Simulation summary

1. SnGa4As2S [No. 121], (001) surface plane: r2SCAN+rVV10 surface energy per unit area 0.85 J m⁻²
2. Ag2Mg5Ba [No. 71]: r²SCAN mean atomic volume 25.6 Å³ per atom